Formula & Case & Method & Mean Born effective charge of Zr [e] & Mean Born effective charge of O [e] \\
\hline
monoclinic (P21/c) ZrO2 & clamped to the polar phase's (111) plane at +1% biaxial strain, in its own lowest orientation & r2SCAN+rVV10 & 5.32 & -2.66 \\